Computed values

Within PBEsol+SOC, HgCs$_2$Po$_2$ [C2/m, #12] (remark: doubtful: it includes the strain energy of another functional's geometry) is found to have an energy of formation of -0.6 eV/atom.
Within r2SCAN, Ga$_2$CS [I-42d, #122] (ε$_{biax}$ = -2.4% in the (100) plane) is found to have a density of 4.965 g/cm³ and a strain normal to the (100) plane of 2.108 %.
GaZnTi$_6$ [Pm-3, #200] was studied in r2SCAN, where its electron-phonon coupling constant λ equals 0.184 and its electrons' mean free path at 300 K equals 6.824 nm.
Ga$_2$CuAgSe$_4$ [I-4, #82] (pressure: 4 GPa) was studied in PBE0-1/3, where its calculated smallest direct gap equals 2.866 eV.